Formula, Space group, Functional, Bulk elastic modulus [GPa], expt.
Ag₂SbS₃, Imm2, r2SCAN+rVV10, 33, -
AuLa₄Te₂Se, P2/m, r2SCAN+rVV10, 62, -
TaCsB₂O₆, Pmn2₁, r²SCAN, 90, -
AlYGeO₅, Pbam, r²SCAN, 198, -
Mn₃Fe₂WP₆O₂₄, P1, r2SCAN+U, 98, -
calcium manganese tin oxide (CaMn₂SnO₆), R3, r2SCAN+U, 148, -
lanthanum yttrium cobalt oxide (LaYCo₂O₆), Pmc2₁, r2SCAN+U, 204, -
Rb3Zr2P5S18, Cc, r2SCAN+rVV10, 15, -
CsLa2AgS4, Cmcm, r2SCAN+rVV10, 49, -
pyrite CoS₂, -, r²SCAN, 116, "bulk modulus = 118.3 GPa (cattierite, single crystal, isothermal, linear P-V fit to 3.6 GPa, static compression)"
NbMnLaSrO₆, Pc, r2SCAN+U, 147, -
ScZrCu₂Sn₂ intermetallic, P3m1, r²SCAN, 101, -
TaBa₂O₃N, Cmcm, r²SCAN, 117, -
Mo₆YSe₄S₄, P1, r²SCAN, 65, -
C₁₂H₂₄N₂O₆S₂V, P1, r2SCAN+rVV10, 15, -
cesium praseodymium sulfide (CsPrS₂), R3̄m, r2SCAN+rVV10, 43, -
Ag₆Zn₅Al intermetallic, Cmmm, r²SCAN, 109, -
Ag6F5, C2/m, r²SCAN, 78, -
Zr₃BN, Cmcm, r²SCAN, 175, -
Sc₅Rh₄Sn intermetallic, P4/mmm, r²SCAN, 121, -
lanthanum palladium oxide (La₂PdO₅), I4/m, r²SCAN, 128, -
SrVSbO6, P-31c, r²SCAN, 104, -
yttrium aluminum germanide (Y₃Al₂Ge₂), Immm, r²SCAN, 80, -
BiLa₄SbTe₂, P2/m, r2SCAN+rVV10, 58, -